Computed values

Formula; Space group; Method; Result
rhombohedral K2Co(SeO3)2; R-3m; r²SCAN+U; theoretical density 3.98 g cm⁻³
tetragonal U4ZrN5; I4/m; r2SCAN meta-GGA; "theoretical density 13.15 g cm⁻³; cohesive energy 6.74 eV atom⁻¹; Fermi-level density of states 0.82 per eV per atom"